compound  space group  case  functional  remark  result  measured
CdSnO3  C2/m  +1.6% biaxial strain in the (100) plane  DFT (PBEsol)  -  lattice parameter a 11.86 angstrom; unit-cell edge length b 3.309 angstrom; length of lattice vector c 7.457 angstrom; ρ 6.620 g/cm3; avg. NN distance r_NN 2.062 angstrom; distance from oxygen to the closest atom in its first coordination shell 2.008 angstrom  unstrained CdSnO3 (perovskite type, Pnma): density = 7.615 g/cm³ (X-ray cell volume)
CdS4Sc2  I-4  -  DFT (PBE)  without LO-TO splitting  highest Γ-point phonon frequency 339 1/cm  -
ordered Zr0.5Ti0.5Si  Pmmm  at p = 6 GPa  DFT (PBE)  doubtful: the k-mesh, or the interpolation on it, may be too coarse  electronic DOS in a window of about ±0.2 eV centered on the Fermi energy 0.488 states/eV per atom; ⟨v_F⟩ 5.040 10⁵ m/s  -
ordered Mg0.5Zn0.5S0.5Se0.5  P3m1  biaxial ε_∥ = +3%, (0001) plane  DFT (PBE)  -  lattice parameter a 4.154 angstrom; length of lattice vector c 6.504 angstrom; ρ 3.429 g/cm3; avg. NN distance r_NN 2.477 angstrom; distance from sulfur to the closest atom in its first coordination shell 2.471 angstrom; largest S–ligand distance in the first coordination shell 2.487 angstrom  -
ErV2SiC  Cmcm  -  DFT (PBE)  -  ΔE_f -0.5 eV atom⁻¹  -
MgO3Zn2  P3m1  -  DFT (PBE)  -  CBM effective mass 0.21 m0  -
AgGa2Li  Fm-3m  -  DFT-LDA  -  electronic DOS in a window of about ±0.2 eV centered on the Fermi energy 0.294 states/eV per atom; ⟨v_F⟩ 11.68 10⁵ m/s  -
Re3Co5  Pmm2  -  DFT-LDA  -  calculated VBM–CBM gap 0.0 eV  -
BiGaN2  R-3m  -  PET-MAD-S 1.6 (machine-learned potential)  -  G_Hill 50.13 GPa; isotropic Young's modulus in the Voigt–Reuss–Hill (VRH) scheme 137.7 GPa; C11 263.2 GPa; C12 166.7 GPa; C13 108.9 GPa; C33 334.2 GPa  -
AlIn5PSb5  Cm  -  MACE-MPA-0 (machine-learned potential)  -  bulk modulus 44 GPa  -
antiperovskite Fe3RhN  Pm-3m  +1% biaxial strain in the (001) plane, other dimensions held  DFT (PBE)  -  avg. NN distance r_NN 2.094 angstrom; distance from iron to the closest atom in its first coordination shell 1.924 angstrom; largest Fe–ligand distance in the first coordination shell 1.943 angstrom  -
PbS2Zn  Cm  biaxial ε_∥ = -0.75%, (010) plane  PBE0@PBE  -  calculated VBM–CBM gap 2.2 eV  -
CuAlTi2O6  R3  -2.25% biaxial strain in the (0001) plane, other dimensions held  HSE06 hybrid DFT  -  calculated smallest direct gap 2.221 eV  -
lanthanum hexaboride  Pm-3m  -  DFT (PBE)  -  bulk modulus 175 GPa  bulk modulus = 163.2 GPa (single crystal, 300 K, derived from measured elastic constants, sound velocity)
Ge2Si4W3  Fmm2  -1.2% uniaxial strain parallel to [010]  DFT (PBEsol)  -  electronic DOS in a window of about ±0.2 eV centered on the Fermi energy 0.130 states/eV per atom; elastic strain energy 2.954 meV/atom; uniaxial normal stress (compression negative) -5.651 GPa  -
O4S3  Pmmm  -  r2SCAN meta-GGA  doubtful  electronic DOS in a window of about ±0.4 eV centered on the Fermi energy 0.421 states/eV per atom  -
Al2AsBi  P-4m2  lattice parameters set to Al2AsSb values  SevenNet-0+D3(BJ) (machine-learned potential)  -  bulk modulus 70 GPa  -
AlNbO4  Cmmm  +2% uniaxial strain along [001]  DFT-LDA  -  largest Nb–ligand distance in the first coordination shell 1.984 angstrom; mean ε_trans -0.632 %  -
ZrSi  Cmmm  -  DFT-LDA  -  lowest zone-center optical phonon frequency (negative if imaginary) 107.8 1/cm  -
CsPt2S3  R-3m  -  BLYP  -  CBM effective mass 0.65 m0  -
AgCu5Pt2  Cmmm  -  DFT (PBEsol)  -  largest Ag–ligand distance in the first coordination shell 2.745 angstrom  -
CdGeO7SiSn  P1  +2.4% uniaxial strain parallel to [010]  DFT (PBEsol)  -  cell volume per atom 13 Å³/atom  -
cubic caesium tin bromide  Pm-3m  at p = 0.5 GPa  DFT (PBE)  -  orientationally averaged effective hole mass (harmonic average) 0.056 m0  -
zircon-type hafnium(IV) silicate  -  +2.4% uniaxial strain parallel to [100]  DFT (PBEsol)  -  calculated VBM–CBM gap 5.1 eV  unstrained HfSiO4 (amorphous): band gap = 6.0 eV